Crystal; Case; Functional; Remark; Result
gaseous MnS2; name: manganese disulfide; binary-encounter-Bethe (BEB) theory on G0W0 levels//ωB97X-D3(BJ); "not checked against measurements; spin-contaminated"; "maximum total EI cross section 11.5 Å²; electron energy E_max at peak ionization cross section 64 eV"
clean Pd(111) surface; "Cl atom (in Cl4W; bonded to W, and to Pd of the surface; one of 3 alike) of the adsorbed product of the step WCl5 → WCl4* + Cl*, adsorption density 0.95 nm⁻²"; PBEsol ΔSCF on r2SCAN+rVV10 geometries; "not checked against measurements; the product may have lower forms"; Cl 2p3/2 BE shift (after adding the work function of the surface without adsorbates, reference: Cl attached to H in HCl vapor) -3.73 eV
polar orthorhombic ZrO2 (space group Pca2_1) with 12.5% of the cations replaced by La and 6.25% by W; 0 GPa, Zr26La4W2O64 quasirandom supercell, single configuration, single domain, 1-axis on the long axis, 3-axis on the polarization vector as defined from cubic fluorite; r²SCAN; not checked against measurements; "piezoelectric tensor component e33 -2.01 C/m²; piezoelectric tensor component e31 -2.73 C/m²; piezoelectric tensor component e32 -1.54 C/m²; piezoelectric tensor component e15 -0.32 C/m²; piezoelectric tensor component e24 0.49 C/m²"
(0001)-oriented wurtzite-phase ZnO, surface-hydroxylated to 5.6 bridging OH groups/nm²; P atom (bonded to 3 H, and to Zn of the surface) of intact adsorbed PH3, adsorption density 0.92 nm⁻²; r2SCAN ΔSCF on r2SCAN+rVV10 geometries; "its lab check passed, but had no case like this; the slab has an unscreened polarization field; the slab's own field lowers the top's lines by roughly 0.2 eV against the substrate's; a bond of the surface opens"; P 2p3/2 BE (vs. E_vac of the adsorbate-free surface, one-point calibration to experiment) 135.22 eV